With BEEF-vdW, we obtain for the (100) surface of intermetallic BaMgAu2Ga in I-4m2 (6.6 Å film) a work function Φ of 3.39 eV.
With PET-OMAD-S (machine-learned potential), we obtain for neutral antisite W on the Ta sublattice (site 3 of 3) in intermetallic Ti5Ta5W2 in C2/m (36-atom cell, from the pure elements) an E_form of -0.19 eV.
With HSE06, we obtain for barium manganese nitride (Ba3MnN3) in P6_3/m a calculated band gap Eg of 0.00 eV.
Calculations on barium calcium magnesium germanide (Ba2CaMgGe2) in Pmc2_1 with PET-OMAD-S (machine-learned potential) yield a bulk elastic modulus of 32 GPa.
With HSE06, we obtain for P on the C site (next to 1 H) in ZnC4H2O4 in C2/c (12.5% P) a calculated occupied-unoccupied gap of 1.927 eV, a total spin magnetic moment of the cell of 1 μ_B and a maximum local spin moment of 0.159 μ_B.
With HSE06+D3, we obtain for a two-dimensional crystal of scandium tantalum sulfide (ScTaS4) in P2/m (2 layers) a cleaving energy of 0.28 J m-2.
With r2SCAN, we obtain for vanadium on the Mo site in intermetallic Mo3Zn in Pm-3n (1 in 24) a unit-cell edge length a of 4.922 angstrom, a doped-site bond distance d_avg, averaged over the 14 nearest neighbours of 2.849 angstrom and a change in average atomic volume of -0.442 %.
Calculations on neutral antisite C on the Al sublattice in titanium molybdenum aluminum carbide (TiMoAlC) in P6_3mc (32-atom cell, from the pure elements) with PET-OMAD-S (machine-learned potential) yield an E_form of 4.12 eV.
With HSE06, we obtain for intermetallic Sr2Ag3In4Sn in P-4m2 an average DOS within approximately ±0.4 eV of the Fermi level of 0.347 states/eV per atom.
With HSE06, we obtain for the (010) surface of TiZr2GeO8 in Imm2 (9.9 Å film) an electron affinity χ of 4.69 eV.
Calculations on the (11-20) surface of CdZn4Se2Te3 in R3m (4.2 Å film) with HSE06 yield a surface energy γ of 0.17 J m-2.
With PBEsol, we obtain for Sc substituting for Sn in CaSnO3 in R-3 (1 in 8) a substitution energy of -2.17 eV.
With PBEsol, we obtain for Fe on the Pt site in A15 PtV3 (1 in 8) an average DOS within approximately ±0.4 eV of the Fermi level of 1.172 states/eV per atom.
With HSE06, we obtain for a neutral Ni vacancy (10-fold site) in intermetallic YTa2Ni9 in R-3m (36-atom cell, from the pure elements) (remark: doubtful: it includes the strain energy of another functional's geometry) an E_form of 1.54 eV.
Calculations on neutral antisite Ir on the Ru sublattice in intermetallic RuIr3 in Pm-3m (32-atom cell, Ru-rich) with HSE06 (remark: doubtful: it includes the strain energy of another functional's geometry) yield an E_form of 0.21 eV.
Calculations on Co on the Cu site (6-fold site) in calcium copper phosphide (CaCu4P2) in R-3m (1 in 16) with r2SCAN+rVV10 yield a substitution energy of 0.51 eV.
Calculations on Rh3Cu5 in Cmmm with PBEsol yield a volume per atom of 12.3 Å^3/atom.
Calculations on neutral antisite Si on the Ni sublattice (10-fold site) in cerium nickel silicide (CeNi9Si2) in I4_1/amd (24-atom cell, from the pure elements) with PBEsol yield an E_form of -0.78 eV.
Calculations on Au on the Ni site (site 6 of 6) in intermetallic Ni6Cu7Al in Amm2 (8.33% Au) with PBEsol yield a unit-cell edge length a of 4.132 angstrom, a lattice parameter b of 2.553 angstrom, a cell length c of 29.98 angstrom, a doped-site bond distance d_avg, averaged over the 12 nearest neighbours of 2.566 angstrom and a change in average atomic volume of 2.518 %.
Calculations on intermetallic LaYBi in P4/nmm with PBEsol (remark: without LO-TO splitting) yield a highest optical phonon frequency at Γ of 168 1/cm.
Calculations on the (010) surface of intermetallic MnFe4Ni in Amm2 (4.2 Å film) with r2SCAN yield a calculated band gap Eg of 0.00 eV.
Calculations on intermetallic V4Mn3Mo in Im-3m with r2SCAN (remark: doubtful) yield an average DOS within approximately ±0.4 eV of the Fermi level of 0.587 states/eV per atom, a spin polarization near EF of -24.54 %, a maximum local spin moment of 2.786 μ_B and an energy relative to the composition-weighted average of VMo and VMn in their Pm-3m forms of -39.54 meV atom⁻¹.
Calculations on AlB2 in P6/mmm with SOGGA yield an average DOS within approximately ±0.4 eV of the Fermi level of 0.124 states/eV per atom.
With r2SCAN, we obtain for the (110) surface of intermetallic YZr2Ga in Cmcm (8.3 Å film) a calculated band gap Eg of 0.00 eV.